Simulation summary

RPBE run on ordered TiSi0.5Ge0.5 (C2/m, monoclinic), under biaxial strain of +2.4% in the (001) plane (remark: without LO-TO splitting) finished: maximum zone-center phonon frequency (no LO-TO splitting) = 360 cm-1
PBE run on Heusler SnNi2Mn, ε_[110] = +2%, uniaxial finished: net magnetic moment μ = 1.0 μB per atom [experiment: unstrained SnNi2Mn (Fm-3m): saturation moment per atom = 1.02 μB]
PBEsol run on Ga2InB2P5 (I-4m2, tetragonal), under biaxial strain of -0.5% in the (001) plane finished: average volume per atom = 17 Å3/atom
PET-OMAD-S (machine-learned potential) run on Ru2Pt2GeSi3 (Pm, monoclinic), under biaxial strain of -1.5% in the (001) plane finished: average volume per atom = 14 Å3/atom
PBEsol run on HfCaAs2 (R-3m, rhombohedral), under biaxial strain of +0.5% in the (0001) plane finished: electronic DOS in a window of about ±0.2 eV centered on the Fermi energy = 0.159 states/eV per atom, avg. Fermi velocity v_F = 6.296 10⁵ m/s, E(ε) − E(0) = 0.435 meV per atom, average of the two in-plane principal stresses (tension taken as positive) = 0.677 GPa
PBEsol run on Sr2SnRuO6 (C2/m) finished: ⟨d⟩ from the Sn site to its 6 NNs = 2.062 angstrom
r²SCAN+rVV10 run on PtSeTe (P3m1) (remark: without LO-TO splitting) finished: maximum zone-center phonon frequency (no LO-TO splitting) = 194 cm-1
r2SCAN run on CdPb2SeTe2 (I4mm, tetragonal) finished: ΔE_f = -0.5 eV per atom